1. Ca5ZnO6 (space group C2/m), Zn vacancy, in the growth that favours it most: r2SCAN with HSE06 band edges formation energy with Fermi level in mid gap 0.11 eV